Computed values

When intermetallic Sc3Ru3ZnGa8 (R3m) (near configuration) is calculated with r2SCAN+SOC, the DOS near E_F (about ±0.4 eV) is 0.359 states/eV per atom.

When neutral antisite platinum on the cobalt sublattice (next to 2 Co, 8 Cu and 2 Pt) in intermetallic Co2PtCu5 (Cmmm) (32-atom supercell) is calculated with hybrid DFT (HSE06) (remark: doubtful: the cells may be in different spin or electronic states, so their differences needn't come from the stated change), the DOS near E_F (about ±0.4 eV) is 0.261 states/eV per atom, the spin polarisation of the electronic states near the Fermi level is -16.74 %, the total spin moment per cell is 14.91 μ_B and the maximum local spin moment is 2.433 μ_B.

We ran DFT (PBEsol) on an indium substitutional on silver in intermetallic Ba3Au3Ag2 (P2_1/m) (1 of 8 replaced) and found that its DOS near E_F (about ±0.4 eV) is 0.501 states/eV per atom.

We ran r2SCAN+SOC on the neutral nitrogen vacancy (5-fold site) in Zr5N5O2 (C2/m) (36-atom supercell) (remark: doubtful: the average over energy may be far from the value at the Fermi level itself, and can even change the other way) and found that its DOS near E_F (about ±0.4 eV) is 0.123 states/eV per atom.

We ran DFT (LDA) on Nb2W2S7Te (P1) and found that its DOS near E_F (about ±0.4 eV) is 0.490 states/eV per atom.

We ran DFT (r2SCAN) on a cadmium substitutional on indium in intermetallic La2Pd4InAl (P-3m1) (1 of 4 replaced) and found that its DOS near E_F (about ±0.4 eV) is 0.501 states/eV per atom.

When Sr2Pd4P3Sb (P-4m2) is calculated with hybrid DFT (HSE06), the DOS near E_F (about ±0.4 eV) is 0.389 states/eV per atom.

We ran DFT (LDA) on a tellurium substitutional on indium in rock salt InP (Fm-3m) (1 of 27 replaced) (remark: doubtful) and found that its DOS near E_F (about ±0.4 eV) is 0.410 states/eV per atom.